Task: estimate the derived from HSE06, and from the study of self-trapping (r2SCAN, with the carrier's self-interaction removed), with any spin-orbit correction result for monoclinic Ti<sub>3</sub>SnO<sub>8</sub> (space group No. 10).
Answer: theoretical separation of the self-trapped hole level from the CBM (any SOC correction included in the gap) 2.28 eV

Q: What does revTPSS give for monoclinic BaCu<sub>3</sub>Si<sub>2</sub> (space group No. 12)?
A: The atomic volume is 17.3 Å^3/atom.

Task: estimate the r²SCAN result for the hexagonal Hf<sub>3</sub>Os<sub>3</sub>GeAs<sub>2</sub> (11-21) surface (space group No. 189).
Answer: surface energy σ 1.50 J m-2

Q: What does r²SCAN give for cubic Ta<sub>3</sub>Al (space group No. 223)?
A: The crystallographic density D<sub>x</sub> is 13.64 g/cm3, the energy relative to the most stable decomposition products is 75 meV atom⁻¹, the crystal binding energy relative to isolated atoms is 6.98 eV per atom and the N(E<sub>F</sub>) is 1.34 per eV per atom.

Task: estimate the r2SCAN+rVV10 result for Na2Pb3S4 (space group C2/m).
Answer: crystallographic density D<sub>x</sub> 5.44 g/cm3, energy relative to the most stable decomposition products 40 meV atom⁻¹ and crystal binding energy relative to isolated atoms 3.48 eV per atom

Q: What does r2SCAN+rVV10 give for monoclinic Rb<sub>2</sub>W(O<sub>2</sub>)<sub>4</sub> (space group No. 14)?
A: The minimum VB1–VB2 splitting over states near the VBM is 0.00 eV, the hole effective mass in the lightest direction is 17.93 m0, the hole effective mass in the heaviest direction is 25.55 m0, the splitting between the spin-up and spin-down valence band maxima is 0.00 eV and the splitting between the top two valence bands at the VBM is 0.11 eV.

Q: What does r²SCAN give for orthorhombic YMoNF (space group No. 62) (spin-paired calculation)?
A: The crystallographic density D<sub>x</sub> is 5.62 g/cm3, the crystal binding energy relative to isolated atoms is 5.54 eV per atom and the N(E<sub>F</sub>) is 0.247 per eV per atom.

Task: estimate the r²SCAN result for the (010) surface of Fe2WO6 (space group Pbcn).
Answer: H adsorption energy at an anion site -0.72 eV